Compound	Space group	Case	Theory	Remark	Surface energy per unit area [J/m²]
Ba2 Br1 Cu1 O2(10-14) slab	R-3m	-	r²SCAN	-	0.4
sodium tin selenide (Na2SnSe3)	Cc	(110)-oriented surface	r²SCAN+rVV10	may be polar	0.4
zinc tin bismuth arsenide (Zn7Sn8BiAs16)	I-4	(102)-oriented surface	r²SCAN	-	0.5
niobium molybdenum oxide (Nb2MoO8)	P1	(010)-oriented surface	r²SCAN	-	0.6
iron nickel copper germanide (FeNiCuGe2)	Pmma	(111)-oriented surface	r²SCAN	-	1.4
CdI2-type NiTe2(0001) slab	-	spin-unpolarized	optB86b-vdW	-	0.4
Mg3RhSn intermetallic	Cmcm	(113)-oriented surface	r²SCAN	-	1.0
Ag2 Hg1 Se4 Si1(100) slab	I-4	-	r²SCAN	-	0.3